Simulation summary

According to PET-OMAD-S (machine-learned potential), the (10-10) surface of intermetallic CuIn (#191) (d<sub>slab</sub> = 6.1 Å) has a γ<sub>surf</sub> of 1.09 J/m².
According to hybrid DFT (HSE06), the (001) surface of Au4Cu2Zn3 (C2/m) (5.9 Å film) (remark: doubtful: it includes the strain energy of another functional's geometry) has a γ<sub>surf</sub> of 0.88 J/m².
According to PET-OMAD-S (machine-learned potential), the (100) surface of YB<sub>2</sub>C (#55) (d<sub>slab</sub> = 10.0 Å) has a γ<sub>surf</sub> of 2.51 J/m².
At the r2SCAN+SOC level, the (100) surface of intermetallic Mg<sub>3</sub>La<sub>2</sub>Pd<sub>2</sub> (#12) (d<sub>slab</sub> = 14.4 Å) (remark: doubtful: it includes the strain energy of another functional's geometry) shows a γ<sub>surf</sub> of 1.04 J/m².